Sb2OF8 [C2/c], (001) surface by r2SCAN+rVV10 => ionization potential 10.46 eV
Zn2NCl [Pna21], (100) surface by r2SCAN => ionization potential 5.85 eV
KGe₂N₃(110) surface [Cmc2₁] by r2SCAN+rVV10 => ionization potential 3.93 eV
Cu₉Al₂₇As₁₇PSe₁₈(100) surface [Pmm2] by r2SCAN => ionization potential 4.82 eV
Mg₂ZnO₃(001) surface [Cmcm] by r2SCAN => ionization potential 5.32 eV
CsAlO₂ (cesium aluminate) [Fd3̄m], (111)-oriented surface by r2SCAN+rVV10 => ionization potential 3.06 eV
MgSnO₃ (magnesium metastannate) [R32], (011̄2)-oriented surface by r2SCAN => ionization potential 6.26 eV
trirutile cobalt tantalate(110) surface by r2SCAN => ionization potential 5.95 eV
BaCuO₂ (barium cuprate) [Cmcm], (010)-oriented surface by r2SCAN => ionization potential 2.60 eV
CsP₅(010) surface [Pmc2₁] by r2SCAN+rVV10 => ionization potential 2.82 eV
Na₂GeS₃(100) surface [P2₁/c] by r2SCAN+rVV10 => ionization potential 5.01 eV
Sr₂GdMoO₆(113̄) surface [P2₁/c] by r2SCAN => ionization potential 3.34 eV